DFT results

Compound; Symmetry; Case; Method; Remark; γ_surf [J/m2]
palladium thallium fluoride PdTl₂F₆; Fm3̄m; (1 1 0) surface, 9.0 Å thick film; HSE03; doubtful: it includes the strain energy of another functional's geometry; 0.1
tantalum vanadium nitride TaVN; P3m1; (112̄0) surface, 6.0 Å thick film; r²SCAN+SOC; doubtful: it includes the strain energy of another functional's geometry; 3.0
Pb₃CdS₂Se₂; R3̄m; (112̄0) surface, 6.2 Å thick film; r²SCAN; -; 0.5
potassium sodium zinc oxide KNaZnO₂; C2/c; (0 0 1) surface, 8.9 Å thick film; r²SCAN+D4; -; 0.6
intermetallic Ti₂TaMn₃; P4/mmm; (1 1 0) surface, 4.2 Å thick film; PBEsol; -; 2.8
ordered HfAs₀.₅P₀.₅; R3̄m; (101̄0) surface, 6.4 Å thick film; r²SCAN; doubtful: it includes the strain energy of another functional's geometry; 1.5
CaIrGaSn; Cmc21; (010) surface, 10.5 Å film; r²SCAN+SOC; doubtful: it includes the strain energy of another functional's geometry; 0.8
FeCoNi; Pnma; (001) surface, 3.7 Å film; PBEsol; -; 2.8
magnesium mercury zinc telluride MgHg₃ZnTe₅; R3m; (112̄0) surface, 9.1 Å thick film; WC; doubtful: it includes the strain energy of another functional's geometry; 0.3
ordered InP₀.₇₅As₀.₂₅; P3m1; (112̄0) surface, 6.3 Å thick film; r²SCAN; -; 0.6
Hf3C2N; P-3m1; (10-10) surface, 5.6 Å film; vdW-DF3-opt2; doubtful: it includes the strain energy of another functional's geometry; 4.2
InTeS₂; R3̄m; (101̄0) surface, 6.5 Å thick film; PET-OMAD-S (machine-learned potential); -; 0.4
PbTe2; Pa-3; (001) surface, 15.3 Å film; PET-OMat-S (machine-learned potential); -; 0.1
intermetallic Ta₂W; I4/mmm; (0 0 1) surface, 14.6 Å thick film; PET-OMat-S (machine-learned potential); -; 2.7
potassium palladium sulfide K₂PdS₂; Pbam; (1 0 0) surface, 6.8 Å thick film; HSE06; -; 0.2
powellite (CaMoO₄); -; (1 0 1) surface, 9.5 Å thick film; PET-OMAD-S (machine-learned potential); -; 0.6
hafnium zinc nitride Hf₂ZnN; R3̄m; (112̄0) surface, 4.8 Å thick film; r²SCAN+SOC; doubtful: it includes the strain energy of another functional's geometry; 2.1
cadmium mercury zinc sulfide Cd₃HgZnS₅; R3m; (112̄0) surface, 6.1 Å thick film; SOGGA; doubtful: it includes the strain energy of another functional's geometry; 0.4
PtSbAs; P2₁/c; (0 0 1) surface, 6.3 Å thick film; PBEsol; -; 0.9
zirconium niobium oxide ZrNbO₄; C2/m; (0 0 1) surface, 19.2 Å thick film; HISS; doubtful: it includes the strain energy of another functional's geometry; 1.0
intermetallic WCo₃Al₂; P4/mmm; (1 1 0) surface, 7.7 Å thick film; PBEsol; -; 2.8
stannite-type Cu₂HgGeS₄; -; (1 0 0) surface, 8.2 Å thick film; r²SCAN+SOC; doubtful: it includes the strain energy of another functional's geometry; 0.7
intermetallic RhNiCuZn; F4̄3m; (1 1 0) surface, 4.1 Å thick film; r²SCAN; -; 1.7
WRh3; Pmmn; (001) surface, 4.7 Å film; r²SCAN+D3(BJ)+SOC; doubtful: it includes the strain energy of another functional's geometry; 3.0